Calculated properties

When TaNbSi4 [Cm] is calculated with rev-vdW-DF2, the calculated band gap E_g is 0.00 eV. When Mo2S2SeTe [Cm] is calculated with rVV10, the directionally averaged hole effective mass (harmonic mean) is 0.927 mₑ, the polycrystalline shear modulus in the Voigt-Reuss-Hill approximation is 32.64 GPa, the Young's modulus E in the Hill approximation is 80.83 GPa and the Voigt-Reuss-Hill Poisson ratio ν_VRH is 0.238. When ScRhNiCu [F-43m] is calculated with HSE06 hybrid DFT, the electronic DOS in a window of about ±0.2 eV centered on the Fermi energy is 0.264 states/eV per atom, the avg. Fermi velocity v_F is 7.085 10⁵ m/s, the polycrystalline shear modulus in the Voigt-Reuss-Hill approximation is 47.55 GPa, the Young's modulus E in the Hill approximation is 128.9 GPa, the C11 is 179.6 GPa and the C12 is 133.9 GPa. We ran DFT (PBEsol) on SrAg2Al3 [P6/mmm] and found that its lowest ω_opt(Γ) (< 0 if imaginary) is 97.76 cm-1, its e-ph resistivity at 300 K (I ∥ ab) is 13.48 μΩ·cm, its c-axis electron-phonon resistivity at 300 K is 8.739 μΩ·cm, its electron-phonon coupling strength λ is 0.299 and its electronic mean free path at T = 300 K is 15.12 nm. When ordered Ge0.5Si2.5C [Pmm2] (under uniaxial strain of +1.2% in the [100] direction) is calculated with r2SCAN+SOC, the cell volume per atom is 15.0 Å³/atom. When Ti5TaAl2C4 [P-3m1] is calculated with r2SCAN+rVV10, the heat of formation is -0.90 eV atom⁻¹. When YGaF6 [Fm-3m] (biaxially strained by +2% in the (001) plane) is calculated with DFT (PBEsol), the ΔE vs. the undeformed cell is 9.945 meV/atom and the average in-plane stress (tensile positive) is 4.549 GPa. In experiments on unstrained MgSe (zinc blende, F-43m), the band gap is 4.05 eV (300 K). When zinc-blende MgSe [F-43m] (+1.2% shear strain between [001] and [110]) is calculated with DFT-LDA, the calculated band gap E_g is 2.28 eV. When Rb2MnSnS4 [I-42m] is calculated with AM05 (remark: doubtful: it includes the strain energy of another functional's geometry), the heat of formation is -0.73 eV atom⁻¹. When TaWMo2N4 [P-3m1] (at 3 GPa) is calculated with r2SCAN meta-GGA, the cell volume per atom is 10.1 Å³/atom. We ran vdW-DF3-opt1 on MgHf3N4 [Pm-3m] and found that its electronic DOS in a window of about ±0.2 eV centered on the Fermi energy is 0.150 states/eV per atom. When K2NaInF6 [I4/m] is calculated with SevenNet-l3i5 (machine-learned potential), the heat of formation is -2.80 eV atom⁻¹. We ran r2SCAN meta-GGA on Ag2CuSiS4 [I-4] and found that its electronic DOS in a window of about ±0.2 eV centered on the Fermi energy is 0.790 states/eV per atom. When Ca2Rh3Mg [R-3m] is calculated with r2SCAN+D3(BJ), the calculated band gap E_g is 0.00 eV. We ran r2SCAN meta-GGA on BeZn2STe2 [P6_3mc] and found that its lowest ω_opt(Γ) (< 0 if imaginary) is 30.76 cm-1, its lattice thermal conductivity at 300 K, averaged over x, y and z is 10.06 W/m-K, its lattice contribution to the thermal conductivity normal to the c axis at 300 K is 11.21 W/m-K, its lattice thermal conductivity parallel to c (300 K) is 7.750 W/m-K and its Tr(κ_L)/3 at 300 K with zero isotopic mass variance is 10.46 W/m-K. When ScYPt2 [P4/mmm] is calculated with PET-MAD-S 1.6 (machine-learned potential), the lowest ω_opt(Γ) (< 0 if imaginary) is 65.84 cm-1. We ran mBEEF on NiRhAl3 [Cmcm] and found that its heat of formation is -0.81 eV atom⁻¹. When In3Ga2As4P [R3m] is calculated with PET-OMAD-S (machine-learned potential), the C44 is 25.44 GPa, the Voigt-Reuss-Hill Poisson ratio ν_VRH is 0.286, the Vickers hardness predicted by an empirical model is 4.438 GPa, the longitudinal wave velocity of the polycrystalline aggregate is 4.301 km s⁻¹, the v_t (polycrystal) is 2.354 km s⁻¹ and the Debye temperature derived from elastic moduli is 265.5 K. We ran r2SCAN meta-GGA on Cd7S2Se2Te3 [R3m] (on the lattice of Hg7S2Se2Te3) (remark: without LO-TO splitting) and found that its maximum zone-center phonon frequency (no LO-TO splitting) is 276 cm-1. We ran PET-MAD-S 1.6 (machine-learned potential) on TaCuGaAl [Pmmm] and found that its incompressibility is 131 GPa. We ran r2SCAN meta-GGA on NaLiK2S2 [C2] and found that its directionally averaged hole effective mass (harmonic mean) is 1.099 mₑ. When W4Se5STe2 [P1] is calculated with r2SCAN+D3(BJ), the lowest ω_opt(Γ) (< 0 if imaginary) is 88.33 cm-1. In the lab, unstrained ZrS (NaCl type, Fm-3m) shows a band gap of 0 eV (a metal, no gap). When WC-type zirconium monosulfide [P-6m2] ((10-10)-plane biaxial strain: +2%, cell clamped out of plane) is calculated with r2SCAN+SOC, the calculated band gap E_g is 0.00 eV. We ran r2SCAN meta-GGA on ZrNH [F-43m] and found that its polycrystalline shear modulus in the Voigt-Reuss-Hill approximation is 109.2 GPa, its Young's modulus E in the Hill approximation is 277.9 GPa, its C11 is 366.1 GPa, its C12 is 121.5 GPa and its C44 is 101.3 GPa. When Ti3RuRh2 [P4/mmm] is calculated with HSE06 hybrid DFT, the electronic DOS in a window of about ±0.2 eV centered on the Fermi energy is 0.684 states/eV per atom. We ran optB88-vdW on MgTiIrZn [F-43m] and found that its calculated band gap E_g is 0.00 eV. When RbAgTl2BrCl3 [Pm] is calculated with DFT (PBEsol), the v_t (polycrystal) is 0.975 km s⁻¹ and the Debye temperature derived from elastic moduli is 103.2 K. We ran WC on In2PBi [I-42d] and found that its calculated band gap E_g is 0.00 eV. We ran DFT-LDA on KAuGe2 [P4/mmm] and found that its heat of formation is 0.46 eV atom⁻¹. We ran HISS+SOC on Be2HgZnTe4 [P3m1] and found that its calculated direct band gap is 1.614 eV, its directionally averaged hole effective mass (harmonic mean) is 0.254 mₑ, its polycrystalline shear modulus in the Voigt-Reuss-Hill approximation is 28.42 GPa, its Young's modulus E in the Hill approximation is 72.42 GPa, its C11 is 87.53 GPa and its C12 is 33.35 GPa. When PdSn [Cmcm] is calculated with DFT (PBEsol), the theoretical density is 10.06 g/cc, the mean nearest-neighbour distance is 2.763 Å, the cell parameter a is 3.389 Å, the b-axis lattice constant is 10.29 Å, the c lattice constant is 4.263 Å and the ⟨d⟩ from the Pd site to its 9 NNs is 2.815 Å. We ran SOGGA on NaCa2AsO [P4/mmm] and found that its cell volume per atom is 19.1 Å³/atom.